Computed values

transition-state theory on r²SCAN+rVV10 run on amorphous SiO₂ surface bearing 4.1 OH per square nanometer, etch step (*O)Si(OH)3 + H2O(g) + H2O(g) → *OH + H2O(g) + Si(OH)4(g) (H2O breaking the last Si-O back bond, with a second H2O as the proton's relay; once the site has reacted with 2 H2O), at the Si that starts bonded to O at 1.62, O at 1.63, O at 1.63 and O at 1.63 Å, whose 1.63 Å bond breaks, 1.45 nm² cell (remark: this method missed its lab check on barriers; one patch of a glass that a learned potential made; one site of one small amorphous model; the products lie above the transition state; the saddle may be that of another motion; the surface is metastable, as it has a lower form) finished: log10 of the forward rate constant (s⁻¹) at 25 °C, starting from the adsorbed reactant = -16.6, log10 of the forward rate constant (s⁻¹) at 250 °C, starting from the adsorbed reactant = -4.6, log10 of the forward rate constant (s⁻¹) at 600 °C, starting from the adsorbed reactant = 1.7
detailed balance with unit sticking on optB88-vdW//rev-vdW-DF2 run on atomic Br adsorbed on Al-terminated D023-ZrAl3(110) (remark: the same calculation in rev-vdW-DF2 missed its lab check on binding energies) finished: log10(k_des/s⁻¹) at 200 °C = -24.1, log10(k_des/s⁻¹) at 300 °C = -17.5, log10(k_des/s⁻¹) at 400 °C = -12.8
harmonic transition-state theory on r²SCAN+rVV10//rev-vdW-DF2 run on Cl ligand detachment on Al-terminated NiAl(100) (Al(N(CH₃)₂)Cl → Al(N(CH₃)₂) + Cl, all species adsorbed) (remark: the same calculation in rev-vdW-DF2 missed its lab check on barriers) finished: log10 k_fwd (s⁻¹) at 200 °C = 5.9, log10 k_fwd (s⁻¹) at 300 °C = 7.0, log10 k_fwd (s⁻¹) at 400 °C = 7.8, log₁₀(k_−1/s⁻¹), reverse step, per site with θ = 1 for each reacting adsorbate, T = 300 °C = 6.7
r²SCAN ΔSCF run on amorphous In-Ga-Zn oxide (In:Ga:Zn = 1:3:6), O atom (neighbours Ga at 1.87 Å (which has 5 O), Zn at 1.87 Å (4 O), Zn at 2.00 Å (5 O); 3.89 Å from the defect) at an O vacancy holding one H (charge -1; as H on metal; the missing O was bonded to 1 In, 1 Ga and 2 Zn; nearest metals Zn at 1.5 Å, Ga at 1.7 Å, Zn at 2.0 Å, In at 2.6 Å and Ga at 3.5 Å) (remark: not checked against measurements; a learned potential made the glass; metals trap two of the electrons, and in HSE06 such forms are almost never as stable as charge +1; without the cell's charged background, about 0.2 eV higher per unit of positive charge) finished: core-electron binding energy shift ΔCEBE of O 1s from the O mean in the defect-free film = -0.36 eV